Ba3MgTe2S3 [P63/mcm]
functional: r²SCAN+rVV10
density: 4.87 g/cm³
energy above competing phases: 28 meV/atom
cohesive energy: 4.44 eV/atom
states at Fermi level: 0.13 per eV per atom

BaGaGeH [P3m1]
functional: DFT (r2SCAN)
density: 5.47 g/cm³
energy above competing phases: -32 meV/atom
cohesive energy: 3.39 eV/atom

D023 zirconium trialuminide
functional: DFT (r2SCAN)
density: 4.15 g/cm³
energy above competing phases: -70 meV/atom
cohesive energy: 4.64 eV/atom
states at Fermi level: 0.24 per eV per atom
measured: density = 4.1 g/cm³ (tetragonal)

LaAuTe [Pnma]
functional: DFT (r2SCAN)
density: 8.74 g/cm³
energy above competing phases: 62 meV/atom
cohesive energy: 4.54 eV/atom

GeO₂₇Sr₉Ti₈ [R3̄]
functional: DFT (r2SCAN)
density: 5.23 g/cm³
energy above competing phases: 2 meV/atom
cohesive energy: 6.33 eV/atom

BrClCrF [P1̄]
functional: r²SCAN+rVV10
density: 3.68 g/cm³
energy above competing phases: 64 meV/atom
cohesive energy: 3.73 eV/atom

tungsten technetium silicide WTc₂Si [Fm3̄m]
functional: r²SCAN+rVV10
density: 12.18 g/cm³
cohesive energy: 6.95 eV/atom
states at Fermi level: 0.28 per eV per atom

intermetallic YNpMg₂Ni₈ [R3m]
functional: DFT (r2SCAN)
density: 8.35 g/cm³
energy above competing phases: -18 meV/atom
cohesive energy: 4.40 eV/atom
states at Fermi level: 0.65 per eV per atom

Zr3Co3SnBi2 [I-4m2]
functional: DFT (r2SCAN)
density: 9.30 g/cm³
energy above competing phases: 25 meV/atom
cohesive energy: 4.75 eV/atom
states at Fermi level: 0.61 per eV per atom

zircon-type BNbO₄
functional: r²SCAN+rVV10
density: 5.26 g/cm³
energy above competing phases: -73 meV/atom
cohesive energy: 6.94 eV/atom
measured: density = 5.27 g/cm³ (zircon type, X-ray density)

bismuth oxysulfide [Pnnm]
functional: r²SCAN+D4
density: 9.03 g/cm³
energy above competing phases: -38 meV/atom

ScTi2As3Se6 [P-31m]
functional: DFT (r2SCAN)
density: 4.89 g/cm³
energy above competing phases: 37 meV/atom
cohesive energy: 4.13 eV/atom
states at Fermi level: 0.18 per eV per atom

FORh [Pmn2₁]
functional: DFT (r2SCAN)
density: 6.86 g/cm³
energy above competing phases: 14 meV/atom
cohesive energy: 4.34 eV/atom

lanthanum nickel germanide LaNi₂Ge₂ [I4/mmm]
functional: DFT (r2SCAN)
density: 7.70 g/cm³
energy above competing phases: -39 meV/atom
cohesive energy: 4.90 eV/atom
states at Fermi level: 0.79 per eV per atom

intermetallic LaAcAl₆ [P6̄m2]
functional: DFT (r2SCAN)
density: 4.67 g/cm³
energy above competing phases: 8 meV/atom
cohesive energy: 4.07 eV/atom
states at Fermi level: 0.39 per eV per atom

lanthanum cobalt germanide LaCoGe [Pnma]
functional: DFT (r2SCAN)
density: 7.61 g/cm³
energy above competing phases: 107 meV/atom
cohesive energy: 4.71 eV/atom
states at Fermi level: 0.46 per eV per atom

bismuth phosphate [Pbcn]
functional: DFT (r2SCAN)
density: 6.87 g/cm³
cohesive energy: 4.90 eV/atom
measured: BiPO4 (P21/m): density = 6.323 g/cm³

NpNBr [P4/nmm]
functional: DFT (r2SCAN)
density: 8.57 g/cm³
cohesive energy: 5.33 eV/atom

lithium barium hydride [Pm3̄m]
functional: DFT (r2SCAN)
density: 3.83 g/cm³
energy above competing phases: -58 meV/atom
cohesive energy: 2.75 eV/atom
measured: density = 3.756 g/cm³ (perovskite, X-ray powder diffraction)

barium thorium germanide Ba₂Th₃Ge₄ [P3̄m1]
functional: DFT (r2SCAN)
density: 6.60 g/cm³
energy above competing phases: 132 meV/atom
cohesive energy: 4.84 eV/atom
states at Fermi level: 0.61 per eV per atom

rubidium platinum telluride Rb₆PtTe [Amm2]
functional: rev-vdW-DF2
density: 3.28 g/cm³
energy above competing phases: 85 meV/atom
states at Fermi level: 0.31 per eV per atom

cesium lithium fluoride Cs₄Li₃F₇ [C2]
functional: DFT (r2SCAN)
density: 4.02 g/cm³
energy above competing phases: 26 meV/atom
cohesive energy: 3.94 eV/atom

copper hafnium iodide Cu₂HfI₆ [P3̄]
functional: rev-vdW-DF2
density: 5.81 g/cm³
energy above competing phases: 49 meV/atom

tantalum phosphide Ta₉P [P4/nmm]
functional: r²SCAN+rVV10
density: 15.80 g/cm³
energy above competing phases: 105 meV/atom
cohesive energy: 8.03 eV/atom
states at Fermi level: 1.02 per eV per atom